orthorhombic CsLaCdN2 (Cmc21, No. 36) | DFT-PBEsol | lowest optical phonon at the zone centre (negative if imaginary) 38.73 cm⁻¹
monoclinic Ga2Ge2O7 (C2/c, No. 15) | SevenNet-l3i5 (machine-learned potential) | lowest optical phonon at the zone centre (negative if imaginary) 83.07 cm⁻¹
IrPd2 (Cmmm) | PET-OMat-S (machine-learned potential) | lowest optical phonon at the zone centre (negative if imaginary) 104.9 cm⁻¹
VGe2Sb (R3m) | PET-OMAD-S (machine-learned potential) | lowest optical phonon at the zone centre (negative if imaginary) 87.86 cm⁻¹
tetragonal LaMnAs (P4/nmm, No. 129) | SevenNet-0 (machine-learned potential) | lowest optical phonon at the zone centre (negative if imaginary) 48.77 cm⁻¹
monoclinic ordered Hf0.4Zr0.6S2 (C2/m, No. 12) | PET-OMAD-S+D3(BJ) (machine-learned potential) | lowest optical phonon at the zone centre (negative if imaginary) 60.48 cm⁻¹
monoclinic GaAl5P2As4 (Cm, No. 8) | DFT-PBE | lowest optical phonon at the zone centre (negative if imaginary) 78.43 cm⁻¹ | mean electronic relative permittivity 9.587 | long-wavelength refractive index (mean over directions) 3.096
trigonal ordered HgS0.5Se0.5 (P3m1, No. 156) | DFT-PBEsol | lowest optical phonon at the zone centre (negative if imaginary) 21.11 cm⁻¹